{"compound": "1T-titanium ditelluride", "system": "ε_biax = +3% in the (0001) plane", "method": "PBE+D3(BJ)", "unit-cell edge length a [angstrom]": 3.809, "c lattice constant [angstrom]": 6.257, "density ρ [g/cm^3]": 6.400, "avg. NN distance rNN [angstrom]": 2.769, "shortest Te–neighbor distance in the first coordination shell [angstrom]": 2.769, "maximum first-shell Te–neighbour separation r_max [angstrom]": 2.769, "measured": "unstrained TiTe2 (CdI2 type, P-3m1): a = 3.757 Å; unstrained TiTe2 (P-3m1): density 6.28 g/cm³"}